{"compound": "La2FePdO6", "space_group": "C2/m", "method": "r²SCAN+U", "m* of holes at 6° from the normal to (100) [m0]": 0.44, "hole effective mass at 6° from the c axis [m0]": 2.5, "hole effective mass along the b axis [m0]": 2.9}
{"compound": "Nb2Se2S", "space_group": "No. 11", "method": "r²SCAN", "Nb 4d PDOS per atom integrated over occupied states": 4.2, "DOS-weighted average of E − EF over occupied Nb 4d states [eV]": -2.95, "Se 4p PDOS per atom integrated over occupied states": 4.4, "DOS-weighted average of E − EF over occupied Se 4p states [eV]": -3.77, "S 3p PDOS per atom integrated over occupied states": 4.4, "DOS-weighted average of E − EF over occupied S 3p states [eV]": -4.42}
{"compound": "C22H28K2O14", "space_group": "P-1", "method": "r²SCAN+rVV10", "K 3p PDOS per atom integrated over occupied states": 6.0, "mean energy of the filled potassium 3p states measured from the valence band edge [eV]": -10.97, "H 1s PDOS per atom integrated over occupied states": 0.5, "mean energy of the filled hydrogen 1s states measured from the valence band edge [eV]": -5.81, "C 2p PDOS per atom integrated over occupied states": 2.7, "mean energy of the filled carbon 2p states measured from the valence band edge [eV]": -4.44}
{"compound": "cerium yttrium nitride CeY3N4", "space_group": "No. 65", "method": "r²SCAN", "magnetic moment per atom [μ_B/atom]": 0.00}
{"compound": "C11H9N5OS", "space_group": "No. 2", "method": "r²SCAN+rVV10", "principal component of the electric field gradient at the oxygen site [×10²¹ V/m²]": 13.7, "EFG asymmetry parameter η at the O site": 0.18, "magnitude of CQ(O) [MHz]": 8.50, "O NQR frequency ν_NQR (highest line) [MHz]": 2.53, "principal component of the electric field gradient at the sulfur site [×10²¹ V/m²]": 20.9, "EFG asymmetry parameter η at the S site": 0.72}
{"compound": "Sc-Pt-Zn compound ScPt2Zn", "space_group": "No. 139", "method": "r²SCAN", "magnitude of CQ(Zn) [MHz]": 5.33, "Zn NQR frequency ν_NQR (highest line) [MHz]": 1.60}
{"compound": "Ca-Sc-Bi compound CaScBi2", "space_group": "No. 166", "method": "r²SCAN+rVV10", "Fermi-level DOS projected onto Ca 3d orbitals (per eV per Ca atom)": 0.23, "Fermi-level DOS projected onto Sc 3d orbitals (per eV per Sc atom)": 0.25, "Fermi-level DOS projected onto Bi 6s orbitals (per eV per Bi atom)": 0.006, "Fermi-level DOS projected onto Bi 6p orbitals (per eV per Bi atom)": 0.62}
{"compound": "Cu2CdSiTe2S2", "space_group": "No. 42", "method": "r²SCAN shifted to the HSE06 gap", "calculated E_onset − Eg [eV]": 0.31, "energy at which direct absorption first reaches 10 per micrometre [eV]": 2.73, "α_dir(589 nm) [per μm]": 5.4, "photovoltaic efficiency limit of a 0.5 μm film from direct optical transitions [%]": 24.5}
{"compound": "yttrium iron germanide Y2FeGe2", "space_group": "No. 12", "method": "r²SCAN", "average Bader charge of Y [e]": 1.57, "average Bader charge of Fe [e]": -0.24, "average Bader charge of Ge [e]": -1.45}
{"compound": "cadmium indium aluminum chloride CdInAlCl6", "space_group": "No. 149", "method": "r²SCAN+rVV10", "calculated VBM–CBM gap [eV]": 3.53}
{"compound": "NaOsOCl4", "space_group": "No. 12", "method": "r²SCAN+rVV10", "hole effective mass along the b axis [m0]": 0.26, "hole effective mass mh* at 6° to the [101] axis [m0]": 25, "hole effective mass at 21° from the c axis [m0]": 48}
{"compound": "Rb5CoO2Se", "space_group": "No. 123", "method": "r²SCAN+rVV10", "volume per atom [A^3/atom]": 30.6}
{"compound": "C12H14O16Zn3 (trizinc dicitrate dihydrate)", "space_group": "No. 2", "method": "r²SCAN+rVV10", "Pugh's ratio B/G": 1.61, "longitudinal elastic wave velocity (vl) [km s⁻¹]": 3.95, "shear-wave speed cs [km s⁻¹]": 2.30, "mean sound velocity vm [km s⁻¹]": 2.55, "Debye temperature [K]": 363, "minimum lattice thermal conductivity κ_min [W m⁻¹ K⁻¹]": 1.1}
{"compound": "lithium ruthenium bromide Li2RuBr6", "space_group": "No. 162", "method": "r²SCAN+rVV10", "electron effective mass for density of states calculations [m0]": 7.0, "effective density of states in the conduction band at room temperature [cm⁻³]": 4.6e+20, "CB1–CB2 separation within the CBM spin channel [eV]": 0.01, "mh [m0]": 2.5, "mh* (DOS) [m0]": 2.3, "valence band effective density of states Nv at room temperature [cm⁻³]": 8.7e+19}
{"compound": "KSrFeCmO6", "space_group": "No. 216", "method": "r²SCAN+U", "interband part of Im ε(ω) at a photon energy of 0.5 eV": 0.39, "interband part of Im ε(ω) at a photon energy of 0.75 eV": 2.0, "interband part of Im ε(ω) at a photon energy of 1 eV": 13, "interband part of Im ε(ω) at a photon energy of 1.25 eV": 18, "interband part of Im ε(ω) at a photon energy of 1.5 eV": 16, "interband part of Im ε(ω) at a photon energy of 2 eV": 6.6}
{"compound": "FeB-type zirconium monogermanide", "method": "r²SCAN", "volume-normalised absorption cross-section of a small spherical particle in water over 400–700 nm [μm²/μm³]": 14, "volume-normalised absorption cross-section of a small spherical particle in water over 700–1350 nm [μm²/μm³]": 5.3}
{"compound": "Ba-Al-Sn compound Ba3Al2Sn2", "space_group": "No. 71", "method": "r²SCAN", "Fermi-level density of states g(EF) in the presence of SOC [per eV per atom]": 0.35}
{"compound": "RbNaTe", "space_group": "P4/nmm", "method": "r²SCAN+rVV10 shifted to the HSE06 gap", "refractive index perpendicular to the c axis at 589 nm": 2.15, "refractive index for 589 nm light polarised parallel to the c-axis": 2.18}
{"compound": "thorium indium hydride ThInH", "space_group": "No. 63", "method": "r²SCAN", "mean atoms-in-molecules (AIM) basin volume for Th [Å^3]": 24.4, "mean atoms-in-molecules (AIM) basin volume for In [Å^3]": 27.9, "mean atoms-in-molecules (AIM) basin volume for H [Å^3]": 7.5}
{"compound": "CaFe6Ga6", "space_group": "Immm", "method": "r²SCAN", "principal component of the electric field gradient at the calcium site [×10²¹ V/m²]": -0.27, "EFG asymmetry parameter η at the Ca site": 0.95, "magnitude of CQ(Ca) [MHz]": 0.263, "Ca NQR frequency ν_NQR (highest line) [MHz]": 0.051}
{"compound": "La-Ni-Al compound LaNiAl5", "space_group": "No. 123", "method": "r²SCAN", "interband part of Im ε(ω) at a photon energy of 3 eV": 18, "interband part of Im ε(ω) at a photon energy of 5 eV": 6.8}
{"compound": "C10H18CaO5", "space_group": "P-1", "method": "r²SCAN+rVV10", "effective electron mass along a direction 3° from [010] [m0]": 5.7, "CB effective mass me* at 8° from the a* direction [m0]": 28}
{"compound": "elpasolite Cs2KCrF6", "method": "r²SCAN+U", "Cs 5p PDOS per atom integrated over occupied states": 5.9, "mean energy of the filled cesium 5p states measured from the valence band edge [eV]": -6.61, "K 3p PDOS per atom integrated over occupied states": 6.0, "mean energy of the filled potassium 3p states measured from the valence band edge [eV]": -11.64, "Cr 3d PDOS per atom integrated over occupied states": 3.9, "mean energy of the filled chromium 3d states measured from the valence band edge [eV]": -1.90}
{"compound": "Y-Ni-Cu-Al compound YNi3CuAl", "space_group": "No. 10", "method": "r²SCAN", "K0 [GPa]": 141}